Calculated properties

ZrPtCd₂ in Fm-3m; HSE06 hybrid DFT; ρ_calc 11.43 g/cc; energy above the convex hull of competing phases 310 meV/atom